Relaxed structures from a DFT study of Mg on Al's site next to Ti on Al's site in AlN (P63mc)

They can include metastable forms and reference structures, such as a clean host or a free molecule. Learned potentials proposed many of the starting structures, and made any amorphous part.

A periodic cell (Al148MgN150Ti, charge +1, net moment 1 μB), relaxed in DD-r2SCAN (23.6% exact exchange):
300
Lattice="15.468 0 0 -7.734 13.3956 0 0 0 14.8518" pbc="T T T"
Al -0.001 1.787 0
Al 3.091 1.786 0.001
Al 6.185 1.782 0.002
Al 9.28 1.781 0.001
Al 12.374 1.784 0.002
Al -1.545 4.464 0.001
Al 1.545 4.464 0.001
Al 4.636 4.464 0.002
Al 7.733 4.455 0.016
Al 10.829 4.454 0.008
Al 0.001 7.146 0.001
Al 3.089 7.146 0.002
Al 9.282 7.146 0.013
Al -3.083 7.151 0.007
Al 6.177 7.15 0.016
Al -4.631 9.831 0.006
Al -1.544 9.826 0.001
Al 1.545 9.825 0.001
Al 4.634 9.827 0.001
Al 7.724 9.831 0.007
Al -6.188 12.506 0.001
Al -3.093 12.504 0.001
Al -0.001 12.501 0.001
Al 3.091 12.502 0.001
Al 6.184 12.505 0.002
N -0.001 1.786 1.891
N 3.092 1.786 1.891
N 6.186 1.786 1.891
N 9.279 1.785 1.891
N 12.373 1.786 1.891
N -1.548 4.465 1.89
N 1.545 4.465 1.891
N 4.638 4.465 1.892
N 7.733 4.468 1.908
N 10.827 4.466 1.895
N -3.095 7.144 1.894
N -0.002 7.145 1.89
N 3.092 7.145 1.891
N 6.188 7.143 1.908
N 9.279 7.144 1.903
N -4.642 9.823 1.893
N -1.548 9.824 1.89
N 1.545 9.824 1.891
N 4.638 9.824 1.891
N 7.734 9.824 1.895
N -6.188 12.503 1.89
N -3.095 12.502 1.89
N -0.001 12.502 1.891
N 3.092 12.502 1.89
N 6.186 12.503 1.891
Al 1.545 0.894 2.475
Al 4.637 0.892 2.473
Al 7.733 0.89 2.474
Al 10.828 0.891 2.474
Al 13.921 0.894 2.474
Al -0.001 3.571 2.475
Al 3.088 3.57 2.475
Al 6.178 3.566 2.473
Al 9.285 3.565 2.474
Al 12.378 3.57 2.476
Al -1.545 6.25 2.475
Al 4.63 6.248 2.473
Al 1.543 6.25 2.474
Al 7.735 6.253 2.489
Al 10.832 6.25 2.48
Al -3.092 8.933 2.476
Al -0.001 8.931 2.475
Al 3.09 8.932 2.474
Al 6.183 8.939 2.474
Al 9.281 8.936 2.48
Al -4.642 11.614 2.475
Al -1.548 11.61 2.475
Al 1.545 11.609 2.475
Al 4.638 11.612 2.474
Al 7.733 11.616 2.476
N 1.545 0.893 4.366
N 4.637 0.892 4.364
N 7.732 0.892 4.365
N 10.827 0.892 4.364
N 13.92 0.893 4.364
N -0.002 3.572 4.366
N 3.09 3.571 4.367
N 6.18 3.568 4.366
N 9.284 3.567 4.366
N 12.375 3.571 4.365
N -1.547 6.25 4.364
N 4.632 6.248 4.366
N 1.543 6.25 4.364
N 7.735 6.253 4.408
N 10.829 6.251 4.374
N -3.094 8.931 4.365
N -0.002 8.931 4.365
N 3.091 8.931 4.365
N 6.183 8.937 4.365
N 9.28 8.933 4.374
N -4.642 11.612 4.364
N -1.548 11.609 4.365
N 1.545 11.61 4.365
N 4.638 11.611 4.364
N 7.733 11.612 4.365
Al -0.002 1.786 4.95
Al 3.09 1.784 4.949
Al 6.183 1.776 4.946
Al 9.282 1.776 4.948
Al 12.374 1.784 4.948
Al 7.732 4.44 4.913
Al 1.542 4.465 4.949
Al 4.632 4.461 4.948
Al 10.833 4.459 4.948
Al -3.084 7.148 4.949
Al -0.002 7.146 4.948
Al 3.082 7.147 4.946
Al 6.164 7.157 4.913
Al 9.3 7.156 4.943
Al -4.634 9.831 4.949
Al 1.543 9.825 4.949
Al 4.631 9.831 4.948
Al 7.731 9.832 4.948
Al -3.094 12.502 4.948
Al -0.002 12.5 4.949
Al 3.091 12.502 4.948
Al 6.184 12.505 4.948
Al -1.546 4.465 4.951
Al -1.546 9.825 4.951
Al -6.188 12.505 4.951
N -0.002 1.786 6.841
N 3.092 1.785 6.841
N 6.183 1.773 6.837
N 9.281 1.774 6.84
N 12.372 1.782 6.838
N 7.729 4.414 6.827
N -1.548 4.466 6.842
N 1.544 4.466 6.841
N 4.637 4.464 6.843
N 10.827 4.455 6.837
N -3.079 7.15 6.836
N 0.001 7.147 6.837
N 3.079 7.148 6.837
N 6.14 7.167 6.827
N -4.629 9.835 6.836
N -1.546 9.825 6.841
N 1.543 9.825 6.84
N 4.629 9.831 6.84
N 7.725 9.83 6.837
N -6.188 12.503 6.842
N -3.092 12.503 6.837
N -0.001 12.5 6.84
N 3.089 12.501 6.839
N 6.182 12.504 6.838
N 9.313 7.164 6.875
Al 1.544 0.894 7.426
Al 4.634 0.885 7.426
Al 7.732 0.884 7.426
Al 10.831 0.885 7.426
Al 13.92 0.894 7.425
Al 6.153 3.535 7.435
Al 9.309 3.54 7.433
Al -0.002 3.57 7.426
Al 3.082 3.566 7.427
Al 12.383 3.562 7.428
Al 4.59 6.241 7.435
Ti 7.709 6.238 7.385
Al 10.887 6.228 7.448
Al -1.536 6.251 7.429
Al 1.536 6.251 7.426
Al -3.089 8.934 7.429
Al -0.001 8.932 7.426
Al 3.084 8.935 7.426
Al 6.172 8.972 7.433
Al 9.29 8.995 7.448
Al -4.636 11.621 7.429
Al -1.547 11.609 7.426
Al 1.544 11.609 7.425
Al 4.634 11.618 7.426
Al 7.729 11.624 7.428
N 1.545 0.897 9.316
N 4.638 0.894 9.316
N 7.733 0.891 9.318
N 10.826 0.89 9.317
N 13.92 0.894 9.315
N 6.169 3.549 9.317
N 12.388 3.548 9.317
N 0.002 3.57 9.316
N 3.089 3.57 9.316
N 9.28 3.567 9.318
N -1.52 6.25 9.318
N 4.61 6.249 9.317
N 7.615 6.183 9.259
N 10.939 6.183 9.306
N 1.545 6.25 9.316
N -3.093 8.932 9.321
N 0.001 8.932 9.317
N 3.09 8.932 9.318
N 6.182 8.934 9.318
N 9.277 9.063 9.306
N -4.63 11.635 9.318
N -1.546 11.611 9.317
N 1.545 11.61 9.316
N 4.636 11.612 9.317
N 7.719 11.635 9.317
Mg 9.297 7.155 9.795
Al -0.002 1.786 9.9
Al 3.09 1.784 9.901
Al 6.181 1.769 9.906
Al 9.281 1.775 9.905
Al 12.378 1.775 9.903
Al 7.715 4.418 9.9
Al 10.852 4.445 9.901
Al -1.543 4.463 9.899
Al 1.543 4.465 9.901
Al 4.628 4.459 9.905
Al -3.066 7.138 9.899
Al 0.008 7.147 9.903
Al 3.074 7.149 9.906
Al 6.136 7.153 9.9
Al -1.545 9.825 9.901
Al 1.543 9.827 9.902
Al 4.63 9.831 9.905
Al -4.633 9.852 9.899
Al 7.728 9.856 9.901
Al -6.188 12.508 9.899
Al -3.088 12.509 9.903
Al 0 12.499 9.902
Al 3.089 12.501 9.903
Al 6.178 12.512 9.903
N -0.002 1.786 11.792
N 3.094 1.787 11.793
N 6.187 1.783 11.796
N 9.279 1.786 11.795
N 12.373 1.78 11.794
N -1.547 4.465 11.793
N 1.546 4.466 11.793
N 4.64 4.466 11.795
N 7.729 4.46 11.787
N 10.831 4.452 11.797
N -3.08 7.147 11.797
N 0.006 7.147 11.795
N 3.09 7.147 11.796
N 6.179 7.144 11.787
N -4.632 9.835 11.796
N -1.545 9.825 11.793
N 1.546 9.825 11.793
N 4.638 9.823 11.795
N 7.723 9.834 11.797
N -6.189 12.504 11.793
N -3.089 12.507 11.795
N 0 12.503 11.793
N 3.091 12.502 11.793
N 6.18 12.506 11.794
N 9.28 7.145 12.007
Al 1.545 0.896 12.376
Al 4.638 0.893 12.38
Al 7.733 0.889 12.38
Al 10.827 0.89 12.379
Al 13.921 0.894 12.379
Al 0.001 3.571 12.376
Al 3.089 3.57 12.378
Al 6.177 3.56 12.382
Al 9.282 3.565 12.382
Al 12.384 3.559 12.379
Al -1.531 6.25 12.378
Al 4.624 6.25 12.382
Al 7.662 6.21 12.406
Al 10.902 6.21 12.396
Al 1.545 6.25 12.38
Al -3.087 8.935 12.379
Al 0.001 8.933 12.378
Al 3.089 8.933 12.38
Al 6.181 8.937 12.382
Al 9.281 9.018 12.395
Al -4.635 11.625 12.378
Al -1.545 11.611 12.378
Al 1.545 11.61 12.378
Al 4.636 11.612 12.379
Al 7.726 11.626 12.379
N 1.546 0.894 14.267
N 4.639 0.895 14.269
N 7.733 0.893 14.269
N 10.826 0.893 14.269
N 13.921 0.894 14.269
N -0.001 3.572 14.267
N 3.093 3.573 14.268
N 6.188 3.574 14.272
N 9.277 3.573 14.273
N 12.374 3.572 14.269
N -1.547 6.251 14.269
N 1.547 6.251 14.27
N 4.641 6.253 14.272
N 7.73 6.25 14.281
N 10.827 6.251 14.276
N -3.094 8.931 14.27
N -0.001 8.931 14.268
N 3.092 8.931 14.269
N 6.186 8.928 14.273
N 9.279 8.932 14.276
N -4.641 11.611 14.269
N -1.548 11.61 14.268
N 1.545 11.61 14.268
N 4.639 11.61 14.269
N 7.732 11.61 14.269

A periodic cell (Al148MgN150Ti), relaxed in DD-r2SCAN (23.6% exact exchange):
300
Lattice="15.468 0 0 -7.734 13.3956 0 0 0 14.8518" pbc="T T T"
Al -0.001 1.787 -0.001
Al 3.091 1.786 0
Al 6.185 1.784 0
Al 9.28 1.785 -0.001
Al 12.374 1.785 -0.001
Al 1.545 4.465 0
Al 4.637 4.464 0
Al 7.73 4.462 0.012
Al 10.83 4.463 0.003
Al -3.09 7.144 0.002
Al -0.001 7.145 -0.001
Al 3.09 7.146 0
Al 6.182 7.144 0.012
Al -4.639 9.828 0.002
Al 1.545 9.824 0
Al 4.638 9.824 -0.001
Al 7.732 9.829 0.003
Al -3.094 12.503 -0.001
Al -0.001 12.502 0
Al 3.092 12.503 0
Al 6.186 12.504 -0.001
N -0.001 1.787 1.891
N 3.092 1.786 1.892
N 6.186 1.784 1.892
N 9.28 1.783 1.89
N 12.373 1.785 1.891
N -1.546 4.465 1.889
N 1.545 4.465 1.892
N 4.637 4.464 1.892
N 7.732 4.463 1.909
N 10.828 4.46 1.895
N -3.09 7.146 1.893
N 0 7.146 1.89
N 3.09 7.145 1.892
N 6.183 7.145 1.909
N 9.279 7.144 1.891
N -4.638 9.827 1.893
N -1.545 9.825 1.889
N 1.545 9.824 1.891
N 4.636 9.826 1.89
N 7.729 9.828 1.895
N -6.188 12.505 1.889
N -3.093 12.504 1.89
N -0.001 12.502 1.891
N 3.091 12.502 1.891
N 6.185 12.504 1.891
Al 1.545 0.893 2.475
Al 4.638 0.891 2.473
Al 7.733 0.891 2.473
Al 10.828 0.892 2.473
Al 13.92 0.894 2.474
Al -0.002 3.572 2.475
Al 3.089 3.571 2.475
Al 6.18 3.567 2.471
Al 9.285 3.566 2.47
Al 12.377 3.57 2.473
Al 4.631 6.249 2.471
Al -1.545 6.251 2.472
Al 1.543 6.251 2.473
Al 7.737 6.254 2.472
Al 10.83 6.252 2.462
Al -3.091 8.933 2.471
Al -0.002 8.931 2.473
Al 3.09 8.932 2.473
Al 6.183 8.939 2.47
Al 9.281 8.934 2.462
Al -4.641 11.613 2.472
Al -1.548 11.609 2.473
Al 1.545 11.61 2.474
Al 4.638 11.612 2.473
Al 7.733 11.614 2.473
N 1.545 0.894 4.366
N 4.637 0.893 4.364
N 7.733 0.892 4.366
N 10.828 0.892 4.364
N 13.921 0.894 4.365
N -0.001 3.572 4.366
N 3.091 3.571 4.367
N 6.179 3.567 4.365
N 9.284 3.565 4.361
N 12.377 3.57 4.363
N -1.543 6.249 4.361
N 4.631 6.248 4.365
N 1.544 6.25 4.364
N 7.735 6.253 4.393
N 10.831 6.25 4.36
N -3.091 8.933 4.359
N -0.001 8.931 4.364
N 3.091 8.931 4.366
N 6.182 8.938 4.361
N 9.281 8.935 4.36
N -4.642 11.615 4.361
N -1.548 11.61 4.364
N 1.546 11.61 4.366
N 4.639 11.612 4.364
N 7.733 11.615 4.363
Al 6.184 1.778 4.947
Al 9.282 1.779 4.948
Al 12.375 1.785 4.949
Al 7.734 4.444 4.909
Al 4.634 4.462 4.948
Al 10.832 4.462 4.941
Al -3.086 7.148 4.941
Al -0.002 7.145 4.948
Al 3.084 7.147 4.947
Al 6.168 7.156 4.909
Al 9.301 7.157 4.927
Al -4.634 9.83 4.941
Al -1.547 9.824 4.95
Al 1.543 9.824 4.95
Al 4.634 9.83 4.948
Al 7.733 9.831 4.941
Al -3.095 12.502 4.948
Al -0.002 12.5 4.95
Al 3.092 12.503 4.949
Al 6.186 12.505 4.949
Al -0.002 1.786 4.95
Al 3.091 1.784 4.95
Al -1.547 4.466 4.95
Al 1.543 4.465 4.95
Al -6.188 12.504 4.95
N -0.001 1.786 6.841
N 3.093 1.785 6.842
N 6.183 1.775 6.838
N 9.282 1.775 6.84
N 12.373 1.783 6.839
N 7.731 4.415 6.819
N -1.547 4.466 6.841
N 1.545 4.466 6.842
N 4.639 4.465 6.843
N 10.827 4.455 6.825
N 0.001 7.147 6.838
N 3.081 7.148 6.838
N -3.076 7.151 6.823
N 6.141 7.168 6.819
N 9.318 7.167 6.844
N -4.626 9.837 6.823
N -1.544 9.826 6.84
N 1.544 9.825 6.841
N 4.63 9.831 6.839
N 7.724 9.83 6.825
N -6.188 12.503 6.841
N -3.091 12.504 6.838
N -0.001 12.501 6.841
N 3.09 12.502 6.84
N 6.183 12.505 6.839
Al 1.544 0.892 7.428
Al 4.635 0.886 7.428
Al 7.733 0.886 7.428
Al 10.831 0.887 7.428
Al 13.92 0.893 7.427
Al 6.16 3.541 7.436
Al 9.309 3.545 7.432
Al -0.003 3.572 7.428
Al 3.084 3.568 7.429
Al 12.379 3.567 7.429
Al 4.599 6.244 7.436
Ti 7.72 6.244 7.385
Al 10.882 6.235 7.443
Al -1.541 6.254 7.43
Al 1.537 6.252 7.428
Al -3.092 8.932 7.426
Al -0.002 8.931 7.427
Al 3.086 8.934 7.428
Al 6.177 8.97 7.432
Al 9.293 8.987 7.443
Al -4.636 11.615 7.43
Al -1.548 11.609 7.427
Al 1.544 11.609 7.426
Al 4.636 11.617 7.428
Al 7.731 11.617 7.429
N 7.614 6.183 9.237
N 1.545 0.896 9.317
N 4.639 0.894 9.318
N 7.733 0.891 9.319
N 10.826 0.89 9.318
N 13.92 0.893 9.317
N 12.386 3.549 9.317
N 0.001 3.571 9.317
N 3.09 3.571 9.317
N 6.172 3.551 9.318
N 9.281 3.569 9.315
N 10.94 6.184 9.278
N -1.521 6.251 9.317
N 1.546 6.251 9.318
N 4.613 6.25 9.318
N -3.093 8.932 9.317
N 0.001 8.933 9.318
N 3.091 8.932 9.319
N 6.183 8.934 9.315
N 9.278 9.063 9.278
N -4.629 11.633 9.317
N -1.545 11.611 9.318
N 1.546 11.61 9.317
N 4.636 11.611 9.318
N 7.719 11.633 9.317
Al -0.002 1.786 9.902
Al 3.091 1.784 9.903
Al 6.182 1.773 9.909
Al 9.282 1.782 9.906
Al 12.377 1.779 9.906
Al 7.72 4.431 9.906
Al -1.547 4.465 9.899
Al 1.543 4.465 9.903
Al 4.633 4.462 9.907
Al 10.849 4.463 9.903
Al -3.082 7.133 9.9
Al 0.004 7.147 9.906
Al 3.079 7.148 9.909
Al 6.15 7.151 9.906
Mg 9.306 7.16 9.901
Al -4.645 9.841 9.9
Al -1.551 9.822 9.902
Al 1.544 9.826 9.903
Al 4.636 9.828 9.906
Al 7.742 9.844 9.903
Al -6.188 12.504 9.899
Al -3.09 12.506 9.906
Al 0 12.5 9.904
Al 3.09 12.502 9.904
Al 6.182 12.509 9.905
N -0.002 1.786 11.793
N 3.093 1.787 11.794
N 6.186 1.785 11.798
N 9.279 1.787 11.796
N 12.373 1.783 11.796
N -1.547 4.465 11.793
N 1.546 4.466 11.794
N 4.639 4.465 11.796
N 7.729 4.466 11.791
N 10.829 4.461 11.799
N -3.091 7.143 11.798
N 0.002 7.146 11.796
N 3.091 7.145 11.798
N 6.185 7.141 11.79
N -4.641 9.828 11.798
N -1.547 9.824 11.794
N 1.546 9.824 11.794
N 4.639 9.823 11.796
N 7.73 9.828 11.799
N -6.189 12.504 11.793
N -3.092 12.505 11.796
N 0 12.503 11.794
N 3.091 12.502 11.795
N 6.183 12.505 11.796
N 9.274 7.141 11.925
Al 1.545 0.893 12.376
Al 4.638 0.893 12.38
Al 7.733 0.892 12.38
Al 10.827 0.893 12.379
Al 13.92 0.894 12.379
Al -0.002 3.572 12.376
Al 3.091 3.571 12.378
Al 6.186 3.572 12.382
Al 9.282 3.577 12.379
Al 12.374 3.572 12.378
Al -1.549 6.252 12.377
Al 1.544 6.251 12.38
Al 4.638 6.252 12.382
Al 7.738 6.255 12.401
Al 10.822 6.254 12.391
Al -3.098 8.929 12.375
Al -0.002 8.931 12.377
Al 3.092 8.932 12.38
Al 6.191 8.931 12.379
Al 9.279 8.925 12.391
Al -4.642 11.609 12.377
Al -1.548 11.609 12.377
Al 1.545 11.61 12.378
Al 4.639 11.61 12.379
Al 7.732 11.611 12.378
N 1.546 0.895 14.268
N 4.639 0.894 14.27
N 7.733 0.892 14.27
N 10.826 0.893 14.269
N 13.921 0.894 14.269
N 0 3.572 14.268
N 3.092 3.572 14.269
N 6.185 3.57 14.274
N 9.277 3.573 14.274
N 12.376 3.569 14.27
N 7.716 6.242 14.297
N 10.84 6.243 14.291
N -1.543 6.25 14.269
N 1.546 6.251 14.27
N 4.637 6.252 14.274
N -3.094 8.931 14.27
N 0 8.931 14.268
N 3.091 8.931 14.27
N 6.185 8.928 14.274
N 9.279 8.947 14.291
N -4.64 11.614 14.269
N -1.547 11.611 14.268
N 1.546 11.61 14.269
N 4.638 11.61 14.269
N 7.731 11.614 14.27
Al 9.28 7.145 14.83
Al -1.548 9.824 14.849
Al -1.547 4.465 14.85
Al -6.188 12.504 14.85

A periodic cell (Al148MgN150Ti, charge -1, net moment 1 μB), relaxed in DD-r2SCAN (23.6% exact exchange):
300
Lattice="15.468 0 0 -7.734 13.3956 0 0 0 14.8518" pbc="T T T"
Al -0.004 1.785 0.001
Al 3.091 1.788 0.001
Al -1.544 4.47 0.002
Al 1.546 4.464 0.001
Al 4.637 4.464 0
Al 7.727 4.471 0.002
Al -3.096 7.143 -0.001
Al -0.009 7.132 0.001
Al 6.187 7.137 0.002
Al 9.278 7.144 -0.001
Al -4.644 9.824 -0.001
Al -6.183 12.504 0.002
Al -3.11 12.503 0.001
N 0.003 1.789 1.893
N 3.089 1.789 1.892
N 6.168 1.808 1.89
N 9.274 1.791 1.897
N 12.392 1.814 1.894
N -1.545 4.467 1.894
N 1.546 4.461 1.892
N 4.637 4.464 1.892
N 7.728 4.469 1.895
N 10.825 4.468 1.893
N -3.098 7.142 1.893
N -0.016 7.115 1.892
N 3.103 7.118 1.89
N 6.187 7.139 1.895
N 9.278 7.144 1.892
N 1.532 9.68 1.851
N -4.645 9.822 1.893
N -1.553 9.821 1.891
N 4.64 9.816 1.896
N 7.734 9.822 1.893
N -6.186 12.505 1.894
N -3.128 12.505 1.892
N 6.219 12.505 1.894
N -0.133 12.563 1.851
N 3.2 12.565 2.006
Ti 1.581 11.631 2.338
Al 1.545 0.894 2.475
Al 4.635 0.895 2.473
Al 7.711 0.912 2.473
Al 10.848 0.933 2.493
Al 13.921 0.894 2.472
Al -0.001 3.572 2.475
Al 3.092 3.572 2.476
Al 6.181 3.58 2.478
Al 9.276 3.574 2.475
Al 12.378 3.582 2.477
Al -1.555 6.243 2.48
Al 1.545 6.247 2.473
Al 4.643 6.244 2.478
Al 7.733 6.252 2.478
Al 10.823 6.251 2.475
Al -3.098 8.929 2.474
Al -0.016 8.897 2.478
Al 3.097 8.903 2.472
Al 6.186 8.927 2.475
Al 9.278 8.929 2.475
Al -4.652 11.608 2.48
Al -1.585 11.614 2.478
Al 4.684 11.608 2.493
Al 7.743 11.609 2.477
N 1.547 0.894 4.368
N 4.638 0.894 4.367
N 7.73 0.901 4.367
N 10.833 0.921 4.389
N 13.923 0.895 4.37
N 0 3.574 4.368
N 3.093 3.573 4.368
N 6.184 3.575 4.37
N 9.278 3.578 4.369
N 12.376 3.581 4.371
N 4.641 6.249 4.37
N -1.55 6.252 4.371
N 1.545 6.25 4.367
N 7.734 6.252 4.369
N 10.826 6.253 4.367
N -3.096 8.93 4.367
N -0.005 8.926 4.37
N 3.097 8.925 4.367
N 6.19 8.927 4.369
N 9.281 8.929 4.367
N -4.642 11.608 4.371
N -1.554 11.609 4.37
N 1.548 11.611 4.427
N 4.666 11.602 4.389
N 7.742 11.608 4.371
Al 0 1.787 4.949
Al 1.55 9.829 4.946
Al 0.005 12.504 4.946
Al 3.101 12.508 4.931
Al 3.093 1.787 4.95
Al 6.185 1.787 4.951
Al 9.279 1.79 4.955
Al 12.379 1.794 4.959
Al -1.546 4.468 4.953
Al 1.546 4.466 4.95
Al 4.639 4.465 4.953
Al 7.732 4.467 4.951
Al 10.826 4.467 4.951
Al -3.096 7.145 4.951
Al -0.001 7.144 4.953
Al 3.093 7.144 4.951
Al 6.187 7.144 4.951
Al 9.28 7.145 4.951
Al -4.641 9.823 4.951
Al -1.547 9.825 4.95
Al 4.642 9.822 4.955
Al 7.734 9.823 4.951
Al -6.186 12.503 4.953
Al -3.095 12.503 4.953
Al 6.196 12.504 4.959
N 0.002 1.789 6.84
N 3.093 1.787 6.841
N 6.184 1.789 6.842
N 9.277 1.789 6.847
N 12.379 1.792 6.849
N -1.546 4.467 6.843
N 1.546 4.465 6.841
N 4.639 4.465 6.844
N 7.732 4.467 6.842
N 10.826 4.468 6.841
N -3.096 7.145 6.842
N -0.001 7.143 6.844
N 3.093 7.142 6.842
N 6.187 7.143 6.842
N 9.28 7.145 6.843
N -4.642 9.823 6.842
N -1.549 9.823 6.843
N 1.546 9.816 6.846
N 4.64 9.821 6.847
N 7.735 9.823 6.841
N -6.186 12.504 6.843
N -3.097 12.504 6.844
N -0.008 12.507 6.846
N 3.102 12.508 6.838
N 6.193 12.505 6.849
Al 1.546 0.894 7.426
Al 4.639 0.894 7.425
Al 7.731 0.893 7.426
Al 10.829 0.891 7.424
Al 13.924 0.895 7.427
Al 0 3.573 7.426
Al 3.092 3.572 7.427
Al 6.186 3.573 7.426
Al 9.28 3.573 7.425
Al 12.374 3.575 7.427
Al -1.548 6.252 7.426
Al 1.546 6.251 7.425
Al 4.639 6.252 7.426
Al 7.733 6.252 7.427
Al 10.826 6.252 7.427
Al -3.094 8.931 7.426
Al 0.001 8.931 7.426
Al 3.091 8.93 7.426
Al 6.187 8.93 7.425
Al 9.279 8.931 7.427
Al -4.641 11.61 7.426
Al -1.546 11.611 7.426
Al 1.551 11.613 7.409
Al 4.638 11.613 7.424
Al 7.735 11.609 7.427
N 1.546 0.894 9.316
N 4.638 0.894 9.315
N 7.73 0.894 9.315
N 10.827 0.891 9.318
N 13.924 0.896 9.312
N 0 3.573 9.316
N 3.092 3.572 9.317
N 6.186 3.573 9.315
N 9.28 3.576 9.313
N 12.373 3.576 9.314
N 1.546 6.25 9.315
N -1.549 6.252 9.315
N 4.64 6.251 9.315
N 7.733 6.252 9.316
N 10.826 6.252 9.317
N -3.097 8.93 9.315
N -0.002 8.93 9.316
N 3.091 8.928 9.315
N 6.189 8.929 9.313
N 9.28 8.93 9.317
N -4.642 11.609 9.315
N -1.549 11.609 9.316
N 1.548 11.611 9.31
N 4.638 11.612 9.318
N 7.736 11.608 9.314
Al -0.002 1.786 9.904
Al 3.092 1.786 9.902
Al 6.186 1.786 9.9
Al 9.279 1.787 9.895
Al 12.375 1.787 9.897
Al -1.548 4.465 9.901
Al 1.545 4.465 9.902
Al 4.639 4.466 9.901
Al 7.733 4.465 9.901
Al 10.826 4.465 9.903
Al -3.095 7.144 9.902
Al -0.001 7.144 9.899
Al 3.092 7.145 9.9
Al 6.186 7.145 9.901
Al 9.279 7.144 9.903
Al -4.642 9.824 9.902
Al -1.549 9.823 9.899
Al 1.546 9.828 9.901
Al 4.64 9.823 9.895
Al 7.732 9.824 9.903
Al -6.189 12.503 9.901
Al -3.095 12.503 9.899
Al 0.003 12.501 9.901
Al 3.09 12.501 9.922
Al 6.187 12.505 9.897
N 0.001 1.788 11.793
N 3.091 1.787 11.792
N 6.181 1.789 11.788
N 9.271 1.795 11.774
N 12.384 1.793 11.776
N -1.546 4.466 11.788
N 1.546 4.464 11.792
N 4.638 4.465 11.79
N 7.73 4.467 11.789
N 10.826 4.466 11.793
N -3.096 7.144 11.791
N -0.002 7.138 11.785
N 3.092 7.139 11.788
N 6.186 7.142 11.789
N 9.279 7.144 11.793
N -4.643 9.823 11.791
N -1.553 9.821 11.786
N 1.543 9.819 11.79
N 4.643 9.812 11.774
N 7.733 9.823 11.793
N -6.186 12.504 11.788
N -3.101 12.505 11.785
N -0.007 12.503 11.79
N 3.089 12.501 11.822
N 6.197 12.509 11.776
Al 1.545 0.893 12.378
Al 4.639 0.893 12.376
Al 7.735 0.898 12.369
Al 10.827 0.917 12.385
Al 13.917 0.892 12.377
Al -0.002 3.572 12.378
Al 3.092 3.572 12.377
Al 6.185 3.573 12.376
Al 9.277 3.572 12.381
Al 12.375 3.572 12.379
Al -1.549 6.25 12.376
Al 1.545 6.251 12.376
Al 4.639 6.251 12.376
Al 7.731 6.251 12.378
Al 10.825 6.25 12.379
Al -3.096 8.93 12.378
Al -0.006 8.925 12.37
Al 3.097 8.93 12.369
Al 6.184 8.929 12.381
Al 9.278 8.931 12.379
Al -4.644 11.61 12.376
Al -1.556 11.609 12.37
Al 1.531 11.601 12.421
Al 4.659 11.599 12.385
Al 7.733 11.612 12.379
N 10.828 1.039 14.225
N 4.766 11.538 14.225
N 1.548 0.895 14.269
N 4.635 0.895 14.268
N 7.726 0.909 14.254
N 13.923 0.895 14.269
N 0.001 3.573 14.269
N 3.092 3.572 14.267
N 6.181 3.577 14.265
N 9.265 3.598 14.269
N 12.387 3.6 14.266
N -1.552 6.248 14.264
N 1.545 6.247 14.268
N 4.641 6.245 14.265
N 7.732 6.251 14.268
N 10.824 6.254 14.269
N -3.102 8.927 14.268
N -0.029 8.896 14.252
N 3.103 8.917 14.254
N 6.201 8.905 14.269
N 9.281 8.928 14.268
N 1.43 11.543 14.296
N -4.647 11.608 14.264
N -1.592 11.603 14.252
N 7.763 11.608 14.266
Al 9.285 1.802 14.845
Al 12.37 1.807 14.846
Al 10.826 4.465 14.848
Al -1.551 9.822 14.845
Al 1.527 9.778 14.828
Al 4.655 9.82 14.845
Al 7.732 9.824 14.848
Al -0.05 12.51 14.828
Mg 3.126 12.522 14.805
Al 6.202 12.489 14.846
Al 6.184 1.791 14.85
Al 3.095 7.141 14.85
